Calculated properties

Q: What does harmonic transition-state theory on rev-vdW-DF2 give for the reaction HCOOH* → HCOO* + H* on Ru(10-15) precovered with 1.8 PhEt per nm² (1.69 nm² cell, PhEt: ethylbenzene) (remark: this method missed its lab check on clean surfaces' barriers)?
A: The log10 of the reverse rate constant in s⁻¹ at 300 °C, per site at unit coverages is -4.8.

Task: estimate the harmonic transition-state theory on optB88-vdW//rev-vdW-DF2 result for the reaction CNH2* → CNH* + H* on Si/Ti-terminated Ti5Si3(0001) (remark: the same calculation in rev-vdW-DF2 missed its lab check on barriers; the program warned about an electronic state; an adsorbed atom has sunk below the surface; the barrier may be too low, as DFT didn't follow the whole path).
Answer: log10 of the reverse rate constant in s⁻¹ at 300 °C, per site at unit coverages -8.3